Calculated properties

Task: estimate the rVV10 result for C7H3F2As (P21/m, #11) (under 2 GPa pressure).
Answer: conduction-band effective mass 2.03 mₑ